Q: What does SevenNet-l3i5 (machine-learned potential) give for trigonal Ti2Nb3VN6 (P3m1)?
A: The bulk modulus K is 266 GPa.

Q: What does PBEsol give for tetragonal Na4CuTl3 (P-4m2)?
A: The lowest optical phonon frequency at Γ (imaginary shown as negative) is 33.31 cm-1.